Calculated properties

- SrCu4As2 in R-3m: PET-OMat-S (machine-learned potential) ΔE$_f$ -0.34 eV per atom
- ZrSn$_2$SeS$_5$, sheet: MACE-MPA-0+D3(BJ) (machine-learned potential) ΔE$_f$ -0.75 eV per atom
- GeSiN$_2$O in P2$_1$, no. 4, (001) slab, 19.2 Å film: WC electron affinity (EA) 3.61 eV
- SrCaTi$_2$O$_6$ in I$\bar{4}$2m, no. 121, (100) slab, 5.4 Å film: PET-OMat-S (machine-learned potential) E$_{surf}$ 0.72 J m-2